Computed values

Hf3ZnAl3Si2 in #189 was studied in DFT-HSE06, where its calculated E_g equals 0.0 eV.

LiFeF4 in #65 (+0.8% uniaxial deformation along [100]) was studied in r2SCANh, where its calculated E_g equals 3.7 eV.